{"formula": "SnGeO4", "sg": "P321, trigonal", "case": "at 0.5 GPa", "xc": "rev-vdW-DF2", "calculated band gap [eV]": 2.26}
{"formula": "Ta2Nb4CN2", "sg": "C2, monoclinic", "case": "-0.5% uniaxial strain along [001]", "xc": "PBE", "volume per atom [Å^3/atom]": 13.6}